DFT results

* Ti2N2Se (No. 164): LAK density of states within about 0.2 eV of the Fermi energy 0.099 states/eV per atom
* Hf3IrAl3Si2 (No. 189): optB88-vdW density of states within about 0.2 eV of the Fermi energy 0.723 states/eV per atom
* TaNb2Au6 (R-3m), at 6 GPa: PBEsol density of states within about 0.2 eV of the Fermi energy 0.285 states/eV per atom
* Ti2TaVGe2 (No. 115): TPSS density of states within about 0.2 eV of the Fermi energy 0.568 states/eV per atom
* HfNbC2 (No. 123): vdW-DF-C09 density of states within about 0.2 eV of the Fermi energy 0.298 states/eV per atom, average electron speed at the Fermi level 7.057 10⁵ m/s
* ScZrV2Bi2 (No. 107): PBEsol density of states within about 0.2 eV of the Fermi energy 0.708 states/eV per atom, Voigt–Reuss–Hill shear modulus 38.24 GPa, modulus of elasticity (Hill average) 102.2 GPa, elastic stiffness constant C11 128.7 GPa, elastic stiffness constant C12 77.88 GPa, elastic stiffness constant C13 90.27 GPa
* NbW7 (No. 123): MS2 (remark: doubtful) density of states within about 0.2 eV of the Fermi energy 0.367 states/eV per atom
* Ta2WCO2 (Amm2): OFR2 density of states within about 0.2 eV of the Fermi energy 0.519 states/eV per atom
* TiAgNiAl (No. 216): BEEF-vdW density of states within about 0.2 eV of the Fermi energy 0.575 states/eV per atom, average electron speed at the Fermi level 3.088 10⁵ m/s, Voigt–Reuss–Hill shear modulus 35.23 GPa, modulus of elasticity (Hill average) 97.02 GPa, elastic stiffness constant C11 148.7 GPa, elastic stiffness constant C12 122.9 GPa
* Ta3AuZn2 (P4/mmm), on the lattice of Ta3CuZn2: HSE06 density of states within about 0.2 eV of the Fermi energy 0.346 states/eV per atom
* MoSi2-type Au2Al, +1% biaxial strain in (001), no Poisson relaxation: SOGGA density of states within about 0.2 eV of the Fermi energy 0.244 states/eV per atom, average electron speed at the Fermi level 11.37 10⁵ m/s, strain energy 3.210 meV per atom, mean in-plane stress σ∥ (positive = tensile) 3.128 GPa
* Y3Pd2Cu (P4/mmm): PBEsol density of states within about 0.2 eV of the Fermi energy 0.606 states/eV per atom, Voigt–Reuss–Hill shear modulus 34.05 GPa, modulus of elasticity (Hill average) 90.89 GPa, elastic stiffness constant C11 130.5 GPa, elastic stiffness constant C12 79.31 GPa, elastic stiffness constant C13 65.45 GPa
* gamma-MoC, +2% biaxial strain in (0001), no Poisson relaxation: HSE06 density of states within about 0.2 eV of the Fermi energy 0.165 states/eV per atom, average electron speed at the Fermi level 6.155 10⁵ m/s, strain energy 22.87 meV per atom, mean in-plane stress σ∥ (positive = tensile) 17.17 GPa
* MoPt2-type VPt2: SG4 density of states within about 0.2 eV of the Fermi energy 0.681 states/eV per atom, average electron speed at the Fermi level 4.662 10⁵ m/s
* IrPtAl2 (No. 65): vdW-DF-cx density of states within about 0.2 eV of the Fermi energy 0.236 states/eV per atom, average electron speed at the Fermi level 9.120 10⁵ m/s
* NbV2C (Cmcm): HSE12s density of states within about 0.2 eV of the Fermi energy 0.286 states/eV per atom
* TiNbAl6 (Cmmm): PBEsol density of states within about 0.2 eV of the Fermi energy 0.318 states/eV per atom, Voigt–Reuss–Hill shear modulus 102.5 GPa, modulus of elasticity (Hill average) 240.6 GPa, νH 0.173, longitudinal sound velocity vl (polycrystalline) 8.032 km s⁻¹, S-wave velocity of the polycrystalline material 5.051 km s⁻¹
* SrCaLa2Au (No. 123): vdW-DF-cx density of states within about 0.2 eV of the Fermi energy 1.528 states/eV per atom
* WPtCu (No. 129), ε_biax = +1% in the (110) plane: HSE06 density of states within about 0.2 eV of the Fermi energy 0.336 states/eV per atom, strain energy 2.254 meV per atom, mean in-plane stress σ∥ (positive = tensile) 2.496 GPa
* SrAu2Si2 (No. 139), fixed LaAu2Si2 cell: r2SCAN density of states within about 0.2 eV of the Fermi energy 0.273 states/eV per atom
* La2ScInO (P4/mmm): HSE06 density of states within about 0.2 eV of the Fermi energy 0.707 states/eV per atom
* RuCu5 (No. 155): optB88-vdW density of states within about 0.2 eV of the Fermi energy 0.785 states/eV per atom
* Hf2MnRu (No. 225): revTPSS density of states within about 0.2 eV of the Fermi energy 0.778 states/eV per atom, average electron speed at the Fermi level 3.933 10⁵ m/s, spin polarization near the Fermi level -44.63 %, max. atomic spin moment ms 0.413 μB
* BaCaMg (No. 107), +2% biaxial strain in (110), no Poisson relaxation: HSE06 density of states within about 0.2 eV of the Fermi energy 1.018 states/eV per atom, average electron speed at the Fermi level 3.152 10⁵ m/s, strain energy 3.953 meV per atom, mean in-plane stress σ∥ (positive = tensile) 0.711 GPa
* CaPtAgGe2 (No. 22), fixed SrPtAgGe2 cell: HSE06 density of states within about 0.2 eV of the Fermi energy 0.372 states/eV per atom
* CoCuSn2 (No. 119): HSE06 (remark: doubtful: the run may have ended in a false, metastable or unconverged electronic or spin state) density of states within about 0.2 eV of the Fermi energy 0.308 states/eV per atom, spin polarization near the Fermi level -5.55 %, max. atomic spin moment ms 2.019 μB
* Hf3TiCN3 (No. 38): r2SCAN density of states within about 0.2 eV of the Fermi energy 0.298 states/eV per atom
* PtAgZn6 (No. 187): HSE06 density of states within about 0.2 eV of the Fermi energy 0.234 states/eV per atom
* AgNi2In (No. 194), fixed MgNi2In cell: HSE12 density of states within about 0.2 eV of the Fermi energy 0.327 states/eV per atom
* NbRuRhPt (No. 47): HSE06 density of states within about 0.2 eV of the Fermi energy 0.323 states/eV per atom, average electron speed at the Fermi level 6.973 10⁵ m/s
* Ti2CuSn (No. 123): r2SCAN density of states within about 0.2 eV of the Fermi energy 0.939 states/eV per atom, average electron speed at the Fermi level 3.110 10⁵ m/s
* PtTe (No. 166), ε_biax = -0.8% in the (0001) plane: LDA (VWN) density of states within about 0.2 eV of the Fermi energy 0.466 states/eV per atom, average electron speed at the Fermi level 7.948 10⁵ m/s